Computed values

r2SCAN meta-GGA gives vacancy-mediated migration of sodium in RuSi (Pm$\bar{3}$m, no. 221) (substituting for Si, as a complex with a vacant Si site) (remark: not checked against measurements; may not be converged with the cell's size) a binding energy of the solute–vacancy pair (positive values mean binding) of -0.44 eV.

r2SCAN meta-GGA predicts that a Zn atom (neighbours O at 1.96, 1.97 and 2.04 Å; H at 1.59 Å; nearest metal Zn at 3.02 Å; 1.59 Å from the defect) at interstitial H (charge -1; as H on metal; nearest metals Zn at 1.6 Å, Ga at 2.2 Å, Ga at 2.6 Å, Ga at 3.0 Å and Zn at 3.1 Å) in amorphous In-Ga-Zn-O (In:Ga:Zn = 1:1:4) (remark: not checked against measurements; a learned potential made the glass; usually not the lowest form at this charge; includes a lasting rearrangement of the glass; without the cell's charged background, about 0.2 eV higher per unit of positive charge; with the core hole its sign may differ) has a Zn 1s XPS binding energy shift (initial-state approximation) referenced to the mean of all Zn sites in the defect-free film of 0.19 eV and an initial-state contribution to the Zn 1s binding energy shift, referenced to the same atom with no defect present of 0.06 eV.

r2SCAN meta-GGA predicts that Sb at the coincidence interface of Cu(111) with bcc Ta(110) (one solute atom per 0.78 nm², matched at 14:10 surface cells, rotated by 10.2°, Ta strained by 3.1% and -2.7%) (remark: not checked against measurements; an idealized interface, with no sites tried inside the Ta) has a ΔE$_{seg}$ for the most stable segregation site, bulk Cu substitutional reference (negative = attractive) of -0.64 eV.

r2SCAN meta-GGA predicts that an O atom (bonded to 1 In and 3 Zn at 1.94 to 2.06 Å) in amorphous InZnO_x (In/Zn = 1/5) (no defects, quench #4) (remark: such values missed their lab check; a learned potential made the glass) has an oxygen-17 quadrupolar coupling C_Q of 1.48 MHz and a quadrupolar asymmetry of 0.58.

rev-vdW-DF2//r2SCAN+rVV10 gives the reaction O-Hf(C5H5)2Me* + H2O → O-Hf(C5H5)2(OH)* + CH4 (co-reactant's ligand exchange; following O-H* + HfCp2Me2 → O-Hf(C5H5)2Me* + CH4; the grafted Hf is bonded to one O of the surface) on SiO$_2$(101) surface (α-cristobalite) bearing 4.9 OH/nm² as single silanols (1.63 nm² simulation cell) (remark: r2SCAN+rVV10 missed its lab check on barriers; the saddle may be that of another motion) an energy barrier measured from the adsorbed state of 0.97 eV, a relative energy of the transition state (zero = separated reactants) of 0.32 eV and a reverse activation energy from the adsorbed products of 2.24 eV.

r2SCAN meta-GGA gives an O atom (bonded to 1 In and 3 Zn at 1.92 to 2.15 Å) in amorphous In-Zn oxide (In:Zn = 1:3) (defect-free, quenched sample 6) (remark: such values missed their lab check; a learned potential made the glass) an oxygen-17 quadrupolar coupling C_Q of 0.73 MHz and a quadrupolar asymmetry of 0.66.

HISS gives interstitial H near SiO$_2$ on Si-strained Si$_{0.75}$Ge$_{0.25}$(110) (4.3 Å into the amorphous SiO2 from interface 1, bonded to 1 Si at charge +1, bonded to 1 Si at charge -1, Fermi level at the VBM of Si0.75Ge0.25, against H2 molecules) (remark: one site in one model; not checked against measurements) a formation energy of the defect with charge q = 0 of 2.31 eV.

r2SCAN+rVV10 predicts that BN (P6$_3$/mmc, no. 194) (hexagonal layered structure stretched along [0001], all other stress components relaxed) has a gap between the layers (at 0% tensile strain) of 3.263 Å, a gap between the layers (at 1% tensile strain) of 3.296 Å, a gap between the layers (at 2.5% tensile strain) of 3.345 Å, a gap between the layers (at 5% tensile strain) of 3.426 Å, a gap between the layers (at 7.5% tensile strain) of 3.508 Å and a gap between the layers (at 10% tensile strain) of 3.589 Å.

r2SCAN meta-GGA predicts that the 24 Ga atoms in amorphous In-Ga-Zn oxide (In:Ga:Zn = 3:2:1) (defect-free, quenched sample 4) (remark: not checked against measurements; a learned potential made the glass) has an initial-state Ga 1s core-electron binding energy (CEBE) relative to the mean of all Ga atoms, averaged across the 14 with bonds to 4 O of -0.04 eV and an initial-state Ga 1s core-electron binding energy (CEBE) relative to the mean of all Ga atoms, averaged across the 10 with bonds to 5 O of 0.05 eV.

r2SCAN meta-GGA gives an osmium-for-aluminum substitution (OsAl) in PtAl$_2$ (Fm$\bar{3}$m, no. 225) (remark: not checked against measurements) an Os impurity formation energy, referenced to bulk Os and bulk Al of 2.70 eV.

HSE06 (partly with r2SCAN force constants) + T-matrix and Boltzmann transport gives a cobalt-for-indium substitution (CoIn) in zinc-blende InAs (F$\bar{4}$3m, no. 216) (charge state -1, 3 unpaired electrons, free-carrier scattering neglected, defect concentration 1 × 10²⁰ cm⁻³) (remark: the same calculation in r2SCAN missed its lab check on dopants that give free carriers; the defect's scattering is probably a little low; leaves out scattering by the defect's spin or reorientation) a LTC at 300 K with the defect modelled solely by changes in interatomic force constants of 23.8 W/(m·K).

LAK on r2SCAN geometries predicts that Si$_3$Ge (P-4m2) doped with zinc to 7.5×10²⁰ cm⁻³ (2.08% of the silicon sites) (ordered alloy, periodic neutral dopants, 2Si+2Ge neighbor site, undoped r2SCAN lattice parameters, site sym. mm2, w/o SOC) (remark: not checked against measurements; another form is close in energy, and other methods may prefer it; its carriers are neither clearly free nor bound) has a total magnetization per dopant atom of 1.25 μB, a local spin moment m_Zn of 0.09 μB and a mag. moment on the atoms bonded to Zn of 0.28 μB.

r2SCAN ΔSCF on HSE06 geometries predicts that an O atom (bonded to 1 H at 0.98 Å, 1 Zn at 1.99 Å and 1 Hf at 2.12 Å; bonded to the added H; 0.1 Å into the amorphous HfO2 from the interface) at an O vacancy with added 2 H (charge +4; at the interface) in a stack of amorphous HfO2 on amorphous In3GaZn2O8 (remark: atoms' shifts narrowly missed their lab check; one small model of the interface; includes a wider rearrangement of the stack; the passivant doesn't stay bonded at the defect) has a core-level shift (CLS) of O 1s from its mean binding energy inside the pristine (defect-free) amorphous HfO$_2$ of 2.27 eV.

r2SCAN+rVV10 on rescaled r2SCAN geometries gives one N atom captured by the C monovacancy in Ti$_2$AlC (P6$_3$/mmc, no. 194) (N coordinated by 6 Ti) (remark: not checked against measurements) an E$_b$ of interstitial N to the vacancy (no ZPE, E$_b$ > 0 for attraction) of 4.06 eV and an energy released when the vacancy captures an interstitial N atom (positive if exothermic, with r²SCAN zero-point correction) of 4.05 eV.

LAK with a full core hole on r2SCAN geometries gives an O atom (neighbours Ga at 1.84 Å (which has 4 O), Ga at 1.87 Å (5 O), Ga at 1.89 Å (6 O)) in amorphous InGaO_x (In/Ga = 1/2) (pristine structure from quench run 6, 1 eV line broadening, absolute energy scale set by the measured peak of ZnO) (remark: such values missed their lab check; a learned potential made the glass) an onset energy of the oxygen K-edge NEXAFS spectrum at the 0.25 Mb level of 532.72 eV, a centre of gravity of the oxygen K-edge X-ray absorption spectrum over 528–548 eV of 539.51 eV, an E$_{peak}$ (O K-edge XAS, peak 1 of 2) of 534.4 eV and a photon energy of O K-edge absorption peak 2 of 2 of 541.9 eV.

r2SCAN on HSE06 geometries predicts that an iron-for-silicon substitution (FeSi) in 3C-SiC (3C polytype, charge +1, spin 1/2, about D2d symmetry, nucleus: Si with 4 C at 1.88 to 1.89 Å, 5.34 Å from the atom with the most spin, mean of 4 alike) (remark: the ground state is unsure; may be spin-contaminated) has an atomic spin population (Voronoi partitioning) of 0.000 electrons.

ωB97X-D3(BJ) gives the transition state of the gas-phase protolysis MoH2Cp2 + (CH3)2NNH2 → MoH(CH3N(CH3)NH)Cp2 + H2 (on the singlet potential energy surface) a H–H bond-forming distance of 1.43 angstrom and a Mayer bond order of the forming H-H bond of 0.29.

HSE06 ΔSCF on r2SCAN geometries predicts that Ca on Al's site next to Sc on Al's site in wurtzite AlN (P63mc) (charge -1, atom: Sc with 5 N at 2.00 to 2.89 Å, part of the defect) (remark: such values missed their lab check, which had only other elements) has a Sc 2p core-level binding energy shift relative to substitutional Sc on the Al site in charge state 0 of -0.76 eV.

G0W0@ωB97X-D3(BJ)//ωB97X-D3(BJ) gives gaseous InF3(OMe2) (name: (dimethyl ether)trifluoroindium) (remark: not checked against measurements) a negative of the energy of occupied level 2 relative to vacuum, counted from the highest, degenerate levels grouped of 13.3 eV, a negative of the energy of occupied level 3 relative to vacuum, counted from the highest, degenerate levels grouped of 13.6 eV, a negative of the energy of occupied level 4 relative to vacuum, counted from the highest, degenerate levels grouped of 14.3 eV, a negative of the energy of occupied level 5 relative to vacuum, counted from the highest, degenerate levels grouped of 14.4 eV, a negative of the energy of occupied level 6 relative to vacuum, counted from the highest, degenerate levels grouped of 15.3 eV and a negative of the energy of occupied level 7 relative to vacuum, counted from the highest, degenerate levels grouped of 15.8 eV.

GGA-PBEsol predicts that the band of the rock of CH2 bonded to C and three Ru (one mode per cell) at the reacting site before the step ZnEt* → Zn* + Et* (earlier: ZnEt2 dissociates at its bond to Et) on bare Ru(0001) (1.0 nm² cell) (remark: such values missed their lab check in r2SCAN+rVV10) has a band position (harmonic approximation) of 585 cm-1.

r2SCAN+rVV10 predicts that the etch step (*Si)(*SiH)2SiF + H2O2(g) → (*Si)(*SiH)SiF(OH) + *SiH(OH) (H2O2 breaking the Si-Si chain bond) on H/Si(110) at a coverage of one H on every top-layer Si atom (lateral cell size: 1.25 nm²) (remark: its k-points omit Γ, so the gap may be too wide) has a pre-reaction highest occupied energy level of the slab with respect to vacuum of -5.45 eV, a lowest unoccupied level of the slab relative to the vacuum level before reaction of -3.37 eV, a vacuum-referenced energy of the slab's highest occupied state after reaction and desorption of any volatile product of -5.22 eV and a lowest unoccupied orbital energy ε$_{LUMO}$ of the slab relative to E$_{vac}$ (post-step, any volatile product removed) of -3.16 eV.

LAK on r2SCAN geometries predicts that an In atom (bonded to 4 O; to 5 O without the defect; 2.10 Å from the defect) at an O vacancy with one H 2.3 Å away (charge +1; as H on metal; the missing O was bonded to 1 In, 1 Ga and 1 Zn; the metals nearest to the vacant site are In at 2.1 Å, Zn at 2.4 Å, Ga at 3.3 Å, In at 3.5 Å and Zn at 3.7 Å) in InGaZnO$_4$ (amorphous, low density, 5.24 g/cm³) (remark: such values missed their lab check, which had only other elements; a learned potential made the glass; includes a lasting rearrangement of the glass) has an indium-115 quadrupolar coupling C_Q of -252 MHz.

HSE06+D3(BJ)//r2SCAN+rVV10 gives a 2-atom Bi cluster on hydroxylated monoclinic HfO$_2$($\bar{1}$11), with 2.3 terminal OH and 2.3 bridging OH per nm² (lowest-energy geometry found, no chemical reaction with the support) (remark: the same calculation in r2SCAN+rVV10 missed its lab check) an E$_b$ = [n E$_{adatom}$/slab − E$_{cluster}$/slab − (n − 1) E$_{slab}$]/n of 1.01 eV, a dissociation energy for loss of one atom as an isolated adatom of 2.02 eV and an E$_b$/n relative to isolated gas-phase atoms (positive = bound) of 1.91 eV.

PBEsol on rescaled r2SCAN geometries gives one S atom captured by the Si monovacancy in Ni$_3$Si (Pm$\bar{3}$m, no. 221) (S coordinated by 12 Ni) (remark: not checked against measurements; the small cell strains the interstitial, raising its energy) an E$_b$ of interstitial S to the vacancy (no ZPE, E$_b$ > 0 for attraction) of 5.65 eV and an energy released when the vacancy captures an interstitial S atom (positive if exothermic, with r²SCAN zero-point correction) of 5.69 eV.